Formula; Space group; System; Theory; Remark; Result
Cl4 Hg1 In2 Pb1; C2/m; (010) surface plane, 10.8 Å film; GGA-PBEsol; -; surface formation energy 0.22 J/m^2
CdInAsS; R3m; (11-20) surface, 8.5 Å film; GGA-PBEsol; -; calculated E_gap 1.30 eV
Co1 Si1 Ti1; P-62m; Hf replacing Ti, 1 in 9; r2SCAN+SOC; -; substitutional energy 0.10 eV
Cu2 O4 Zn1; R3m; neutral O vacancy (site 1 of 4), 28-atom cell, from the pure elements; r2SCAN+rVV10; -; formation energy 0.58 eV
Al3 Cu1 Pt4 Sr2; P-4m2; In replacing Al (4-fold site), 1 in 12; r2SCAN meta-GGA; -; "a-axis lattice constant 4.353 Å; c 10.31 Å; avg. dopant–NN distance (4 neighbors) 2.706 Å; volume change per atom 0.989 %"
Ir1 Ru1 Sc1 Zr1; F-43m; (110) surface plane, 6.8 Å film; HSE06 hybrid DFT; -; vacuum work function 4.24 eV
Ga4 Ir2 Sc1; R-3m; (0001) surface plane, 20.7 Å film; vdW-DF-cx; -; vacuum work function 4.13 eV
CsRbMgSn; Amm2; P substituting for Sn (site 1 of 2), 1 in 8; HSE06 hybrid DFT; -; "calculated max. energy gap near E_F 0.353 eV; calculated occupied-unoccupied gap 0.000 eV"
As1 Ni5 Te2; I4/mmm; freestanding sheet, 1 layer; HSE06+D3(BJ); doubtful; vacuum work function 4.45 eV
Ca2 Pd6 Sb3; P-62m; -; GGA-PBEsol; -; "average DOS within approximately ±0.4 eV of the Fermi level 0.411 states/eV per atom; Voigt–Reuss–Hill shear modulus 23.03 GPa; Hill Young's modulus E_H 63.69 GPa; c11 114.5 GPa; c12 87.93 GPa; c13 65.30 GPa"
F6 Rh1 Zn1; R-3; (10-10) surface plane, 7.2 Å film; HSE06 hybrid DFT; doubtful: this k-mesh is coarse for a metal; VBM depth below vacuum 9.41 eV
HfCoPtIn; R3m; Hg substituting for In, 1 in 8; optPBE-vdW; -; "average DOS within approximately ±0.4 eV of the Fermi level 0.564 states/eV per atom; total magnetization of the cell 0.051 μB; maximum local spin moment 1.172 μB"
Cs3 F6 Y1; P-1; O replacing F (site 1 of 3), 1 in 18; HSE06 hybrid DFT; -; substitutional energy 4.12 eV
Hg1 S6 Zn5; P3m1; P replacing S (site 5 of 6), 1 in 24; GGA-PBEsol; -; substitutional energy 2.19 eV
VIr3; Pm-3m; -; rev-vdW-DF2; -; average DOS within approximately ±0.4 eV of the Fermi level 0.682 states/eV per atom
Ba2 Ca1 Nb1 O6; C2/m; -; r2SCAN meta-GGA; -; "a-axis lattice constant 10.41 Å; cell parameter along the b axis 5.998 Å; c 6.049 Å; mass per unit volume 5.431 g/cm³; mean nearest-neighbor separation 2.168 Å; β angle of the conventional unit cell 125.4 degrees"
Ir1 Sb2; P2_1/c; (010) surface plane, 6.6 Å film; TPSS; -; calculated smallest valence-to-conduction band gap at the same k-point 0.447 eV
Fe4 Hf1 Pd1; F-43m; -; HSE12s; -; "average DOS within approximately ±0.4 eV of the Fermi level 0.544 states/eV per atom; spin polarization near E_F -31.61 %; maximum local spin moment 3.257 μB"
Pt2PdIn4; R-3m; -; r2SCAN meta-GGA; -; "a-axis lattice constant 4.214 Å; c 28.85 Å; mass per unit volume 10.73 g/cm³; mean nearest-neighbor separation 2.733 Å; minimum distance between any two atoms 2.689 Å"
Pb3Zr2TiO9; P3m1; neutral O vacancy (next to 1 Ti and 1 Zr), 30-atom cell, from the pure elements; r2SCAN meta-GGA; -; formation energy 5.15 eV
Au2 Rh1 Sc3; P4/mmm; -; r2SCAN meta-GGA; -; "a-axis lattice constant 3.304 Å; c 10.13 Å"
triclinic TlSbS2; -; (100) surface plane, 8.6 Å film; HSE06 hybrid DFT; -; surface formation energy 0.21 J/m^2
TiRhPtZn; I-4m2; (100) surface, 8.0 Å film; vdW-DF2; -; vacuum work function 4.92 eV
AuSb3Se3; P21/m; -; HISS; -; average DOS within approximately ±0.4 eV of the Fermi level 0.263 states/eV per atom